Computed values

Within r2SCAN+rVV10, monoclinic Cs2SnTe4Zn in Cc is found to have a B0 of 19 GPa.

Within DFT (r2SCAN), a (331) slab of cubic GaLi2Na in Fm-3m is found to have a γ_surf of 0.55 J/m².

Within r2SCAN+U, Ra2CuO3 in Cmcm is found to have a magnetic moment of 0.00 Bohr magnetons per atom.

Li2PrGaS4 in I-42m was studied in DFT (r2SCAN), where its formation energy equals -1.59 eV per atom.

tetragonal C4Sc2Zr in P4/mmm was studied in DFT (r2SCAN), where its formation energy equals -0.63 eV per atom.

Within DFT (r2SCAN), a (101) slab of tetragonal Ag2AlBiO12Te2Zn2 in I4_1/acd (remark: may be polar) is found to have a γ_surf of 1.04 J/m².

Within r2SCAN's bands fitted to HSE06's (with spin-orbit coupling), monoclinic As3Cd2Ge2P in C2 is found to have a SOC-included HSE06 gap of the input bands of 0.83 eV.

tetragonal Ag4Mg in I4/m was studied in DFT (r2SCAN), where its r2SCAN logarithmically averaged phonon energy ħω_log equals 13.0 meV and its twice the first moment of the Eliashberg function α²F(ω) in r2SCAN equals 50 meV².

Within full matrix elements in PBEsol, on HSE06's bands, tetragonal AgTe2Tm in P-42_1m (carriers: holes) is found to have a hole mobility calculated with full matrix elements of 110 cm²/Vs.

Within DD-r2SCANH with spin-orbit coupling, monoclinic bismuth iodate sulfate in P2_1/c is found to have a computed bandgap energy of 5.05 eV.

Within r2SCAN+U, SrSeF in C2/m is found to have a calculated density of 4.69 g/cm³, an energy relative to competing phases of 101 meV atom⁻¹ and a DOS at the Fermi level of 0.14 per eV per atom.

Within G0W0 from r2SCAN, orthorhombic Ga2InN3 in Cmc2_1 is found to have a computed difference between the direct and fundamental G0W0 band gaps without excitonic effects of 0.00 eV.